Within HSE06+BSE, ZrBiLaCaO6 (R3) is found to have a R at 589 nm of 15.40 % and a real part of the complex refractive index at 589 nm of 2.292.

Within DFT (PBEsol), BiIn2Cu6Sb (P-6m2) is found to have a R at 589 nm of 73.15 %, a real part of the complex refractive index at 589 nm of 2.004, an extinction coefficient at 589 nm of 4.565, a real part of the complex refractive index at 193 nm of 0.753 and an extinction coefficient at 193 nm of 2.023.

MoV2Si (Ama2) was studied in r2SCAN meta-GGA, where its R at 589 nm equals 59.78 %, its real part of the complex refractive index at 193 nm equals 1.631 and its extinction coefficient at 193 nm equals 2.336.

Within HSE06+BSE, Ruddlesden-Popper ZrBa2O4 (I4/mmm) (+3% strain along [001], no Poisson relaxation) is found to have a R at 589 nm of 13.56 % and a real part of the complex refractive index at 589 nm of 2.166.

Al3In3N2As4 (P3m1) was studied in DFT (PBEsol), where its R at 589 nm equals 31.72 %, its real part of the complex refractive index at 589 nm equals 3.442, its extinction coefficient at 589 nm equals 0.659, its real part of the complex refractive index at 193 nm equals 1.379 and its extinction coefficient at 193 nm equals 2.372.

Pd7AuIn4 (P-6m2) was studied in r2SCAN meta-GGA, where its R at 589 nm equals 60.83 %, its real part of the complex refractive index at 589 nm equals 1.542, its extinction coefficient at 589 nm equals 3.048, its real part of the complex refractive index at 193 nm equals 1.507 and its extinction coefficient at 193 nm equals 1.616.

indium monoantimonide (Cmcm) (at 4 GPa) was studied in DFT (PBEsol), where its R at 589 nm equals 77.73 %, its real part of the complex refractive index at 589 nm equals 3.060, its extinction coefficient at 589 nm equals 6.203, its real part of the complex refractive index at 193 nm equals 0.507 and its extinction coefficient at 193 nm equals 2.305. Measurements on InSb (sphalerite, F-43m) at ambient pressure find a refractive index of 4.1.

Ga5In3N7Sb (Pm) was studied in r2SCAN meta-GGA, where its R at 589 nm equals 23.92 %, its real part of the complex refractive index at 589 nm equals 2.669, its extinction coefficient at 589 nm equals 0.755, its real part of the complex refractive index at 193 nm equals 1.985 and its extinction coefficient at 193 nm equals 1.292.

BiFeO4 (I41md) was studied in r2SCAN meta-GGA (remark: doubtful: a missing or small moment may come from starting with too little spin, or none), where its R at 589 nm equals 29.33 %, its real part of the complex refractive index at 589 nm equals 2.629, its extinction coefficient at 589 nm equals 1.308, its real part of the complex refractive index at 193 nm equals 1.494 and its extinction coefficient at 193 nm equals 1.088.

Within DFT (PBEsol), CuNiAgIn (Pmm2) is found to have a R at 589 nm of 62.26 %, an extinction coefficient at 589 nm of 3.655, a real part of the complex refractive index at 193 nm of 1.200 and an extinction coefficient at 193 nm of 1.854.

Cu2Ca2PAs (P-6m2) was studied in OFR2, where its R at 589 nm equals 49.14 %, its real part of the complex refractive index at 589 nm equals 4.597, its extinction coefficient at 589 nm equals 2.197, its real part of the complex refractive index at 193 nm equals 1.925 and its extinction coefficient at 193 nm equals 1.897.

YLu2Au3 (P4/mmm) (on the lattice of YSc2Au3) was studied in DFT (PBEsol), where its R at 589 nm equals 66.47 %, its real part of the complex refractive index at 589 nm equals 1.056, its extinction coefficient at 589 nm equals 2.893, its real part of the complex refractive index at 193 nm equals 1.706 and its extinction coefficient at 193 nm equals 2.037.

Within r2SCAN meta-GGA, AlIrZrBe (P42/mmc) is found to have a R at 589 nm of 52.69 %, a real part of the complex refractive index at 589 nm of 4.076, an extinction coefficient at 589 nm of 2.948, a real part of the complex refractive index at 193 nm of 1.618 and an extinction coefficient at 193 nm of 2.640.

CrSn2O6 (P42/mnm) (-1.6% uniaxial strain along [110]) was studied in DFT (PBEsol), where its R at 589 nm equals 19.87 %, its real part of the complex refractive index at 589 nm equals 2.500, its extinction coefficient at 589 nm equals 0.480, its real part of the complex refractive index at 193 nm equals 1.869 and its extinction coefficient at 193 nm equals 1.294.

Within DFT (PBEsol), Ga5In3As7Sb (Pm) is found to have a R at 589 nm of 41.60 %, a real part of the complex refractive index at 589 nm of 4.044, a real part of the complex refractive index at 193 nm of 0.960 and an extinction coefficient at 193 nm of 2.430.

Within DFT (PBEsol), stannite SnHgCu2Se4 (biaxially strained by +1.2% in the (001) plane) is found to have a R at 589 nm of 29.90 %, a real part of the complex refractive index at 589 nm of 2.856, an extinction coefficient at 589 nm of 1.195, a real part of the complex refractive index at 193 nm of 1.860 and an extinction coefficient at 193 nm of 1.968.

andalusite (Al2SiO5) (at 16 GPa) was studied in G0W0+BSE, where its R at 589 nm equals 5.987 %, its real part of the complex refractive index at 589 nm equals 1.648, its real part of the complex refractive index at 193 nm equals 1.798 and its extinction coefficient at 193 nm equals 0.000. Experimentally, Al2SiO5 (andalusite, Pnnm) at ambient pressure has a refractive index of 1.638 (single crystal, at 589 nm, mean of principal indices).

Within r2SCAN meta-GGA, BiTeSe3 (P21/m) (at 6 GPa) is found to have a R at 589 nm of 52.55 %, a real part of the complex refractive index at 589 nm of 4.614, an extinction coefficient at 589 nm of 2.717, a real part of the complex refractive index at 193 nm of 0.910 and an extinction coefficient at 193 nm of 1.679.

Within SCAN, ferberite (ferrous tungstate) (P2/c) is found to have a R at 589 nm of 15.42 %, a real part of the complex refractive index at 589 nm of 2.279, an extinction coefficient at 589 nm of 0.166, a real part of the complex refractive index at 193 nm of 1.790 and an extinction coefficient at 193 nm of 1.150. In the lab, it shows a refractive index of 2.4 (ferberite, at 671 nm).

Within WC, Sb2S2Se (Immm) is found to have a R at 589 nm of 61.37 %, a real part of the complex refractive index at 589 nm of 4.500, an extinction coefficient at 589 nm of 4.043, a real part of the complex refractive index at 193 nm of 1.031 and an extinction coefficient at 193 nm of 1.279.

Within OFR2, InFeHf2 (P4/mmm) is found to have a R at 589 nm of 53.51 %, a real part of the complex refractive index at 589 nm of 4.261, an extinction coefficient at 589 nm of 2.997, a real part of the complex refractive index at 193 nm of 1.175 and an extinction coefficient at 193 nm of 2.501.

InCuAu2 (P4/mmm) was studied in r2SCAN meta-GGA (remark: doubtful: two programs disagree under PBEsol), where its R at 589 nm equals 70.03 %, its extinction coefficient at 589 nm equals 3.879 and its real part of the complex refractive index at 193 nm equals 1.265.

Within GAM, Co6TiTa (I4mm) (remark: doubtful) is found to have a R at 589 nm of 62.94 %, a real part of the complex refractive index at 589 nm of 4.422, an extinction coefficient at 589 nm of 4.281, a real part of the complex refractive index at 193 nm of 0.976 and an extinction coefficient at 193 nm of 2.086.

Within DFT (PBEsol), GaZnAg6 (P-6m2) is found to have a R at 589 nm of 81.49 %, a real part of the complex refractive index at 589 nm of 0.925, an extinction coefficient at 589 nm of 4.035 and an extinction coefficient at 193 nm of 1.531.